Simulation summary

formula, space group, case, functional, remark, result
a-InGaZnO4 (cooling rate 270 K/ps), -, "Zn atom (neighbours O at 1.95, 1.96 and 2.07 Å; nearest metal Ga at 2.96 Å; 2.04 Å from the defect) with the most spin in its sphere at an O vacancy (charge +1; the missing O was bonded to 1 In and 2 Zn; nearest metals Zn at 1.9 Å, Zn at 2.0 Å, In at 2.7 Å, Ga at 3.6 Å and Zn at 3.6 Å)", LAK on r2SCAN geometries, a learned potential made the glass; this form is never the stable one in HSE06, s-like net spin within the atom's PAW radius 0.063 electrons; atomic p spin population (PAW sphere) 0.046 electrons; nd↑ − nd↓ in the atom's PAW sphere 0.003 electrons
an isolated pair of neutral Hf and Bi atoms, -, "lowest electronic state found, relative to the separate atoms", scalar-relativistic Hartree-Fock, not checked against measurements, interaction potential at an internuclear distance of 0.45 Å 7887.1 eV; interaction potential at an internuclear distance of 0.5 Å 5498.5 eV; interaction potential at an internuclear distance of 0.6 Å 2828.9 eV; interaction potential at an internuclear distance of 0.7 Å 1575.1 eV; interaction potential at an internuclear distance of 0.8 Å 919.4 eV; interaction potential at an internuclear distance of 0.9 Å 558.6 eV
freestanding MgO thin film with (110) surfaces and 16 cation layers derived from the Fm-3m rocksalt structure, -, before adsorption, r2SCAN+rVV10, not checked against measurements, "vertical distance from cation layer 1 to cation layer 2, counted from the surface and averaged over the upper and lower faces 1.283 angstrom; vertical distance from cation layer 2 to cation layer 3, counted from the surface and averaged over the upper and lower faces 1.576 angstrom; vertical distance from cation layer 3 to cation layer 4, counted from the surface and averaged over the upper and lower faces 1.446 angstrom; vertical distance from cation layer 4 to cation layer 5, counted from the surface and averaged over the upper and lower faces 1.495 angstrom; vertical distance from cation layer 5 to cation layer 6, counted from the surface and averaged over the upper and lower faces 1.474 angstrom; vertical distance from cation layer 6 to cation layer 7, counted from the surface and averaged over the upper and lower faces 1.484 angstrom"
copper, "Fm-3m, cubic", "Mo impurity on the (111) surface, unreconstructed stepped (332) slab, type-B close-packed step edge with a triangular microfacet, terraces 11.7 Å across, terrace-adsorbed Mo, 7.6 Å of step per adatom", RPBE on rescaled PBEsol geometries, relaxed with another moment than this method's, Mo magnetic moment 3.6 μB
gallium nitride, "F-43m, cubic", "slip by 1/2[110] on the (001) plane, slip between atomic layers separated by 1.12 Å", LDA on r2SCAN geometries, not checked against measurements, "γ_usf, relaxed parallel as well as perpendicular to the slip plane 4834 mJ/m²"
gaseous RhHF2, -, -, PBE0-D3(BJ), -, Rh-H bond length (central atom to ligand) 1.531 angstrom; Rh-F bond length (central atom to ligand) 1.837 angstrom; partial charge on the central Rh from IAO population analysis 1.05 e; Bader charge of the central Rh atom 1.13 e
Mo, Im-3m, B migration by the interstitial mechanism, r2SCAN+rVV10 on rescaled r2SCAN geometries, the same calculation in r2SCAN missed its lab check on diffusivities, migration energy for three-dimensional diffusion excluding zero-point energy 1.29 eV; ZPE-corrected 3D migration barrier (ZPE from r2SCAN) 1.25 eV
electron-attachment-induced cleavage of vapor-phase CClBr into neutral CCl and the atomic bromine anion, -, -, r2SCAN-D4//ωB97X-D3(BJ), not checked against measurements, minimum energy thermochemically required for the reaction at 0 K -0.62 eV